First-principles data

According to r2SCAN, GaLiRb2Br6 (space group Fm-3m, #225) has a r2SCAN gap without SOC of 1.78 eV.
According to r2SCAN, C9H10 (space group P2_1/c, #14) has a r2SCAN gap without SOC of 3.31 eV.
According to r2SCAN, AuF2 (space group I4/mcm) has a r2SCAN gap without SOC of 0.76 eV.
At the r2SCAN level, C22H13BrO3 (space group P-1, #2) shows a r2SCAN gap without SOC of 1.80 eV.
According to r2SCAN, Y(CH3ON)2(HCO2)3 (space group C2) has a r2SCAN gap without SOC of 5.15 eV.
According to r2SCAN, Zn4AsNCl2 (space group I-4, #82) has a r2SCAN gap without SOC of 1.72 eV.
According to r2SCAN, ScBiO4 (space group P2/c, #13) has a r2SCAN gap without SOC of 1.56 eV.
At the r2SCAN level, LiNaSe (space group Pnma, #62) shows a r2SCAN gap without SOC of 3.28 eV.
According to r2SCAN, K3NaTl2Cl6 (space group C2/m) has a r2SCAN gap without SOC of 4.26 eV.
At the r2SCAN level, C15H10BF2NO (space group P-1, #2) shows a r2SCAN gap without SOC of 2.16 eV.
According to r2SCAN, Ta3TeI3Br4 (space group P3m1, #156) has a r2SCAN gap without SOC of 0.89 eV.
According to r2SCAN, SrBaSi4O4N4 (space group P1, #1) has a r2SCAN gap without SOC of 4.91 eV.
At the r2SCAN level, YI3 (space group R-3, #148) shows a r2SCAN gap without SOC of 3.11 eV.
At the r2SCAN level, Cd2Pd3O8 (space group R-3m) shows a r2SCAN gap without SOC of 1.29 eV.
At the r2SCAN level, In2SrSi2O8 (space group P2_1/c, #14) shows a r2SCAN gap without SOC of 3.25 eV.
At the r2SCAN level, SnCdMg2Cl8 (space group P2/m, #10) shows a r2SCAN gap without SOC of 3.16 eV.